DFT results

Task: estimate the r²SCAN-L result for a Nb dopant on a Ta site in cubic Ta$_{3}$Cu (space group Pm$\bar{3}$n, cubic) (1 out of 24).
Answer: average DOS within approximately ±0.4 eV of the Fermi level 1.133 states/eV per atom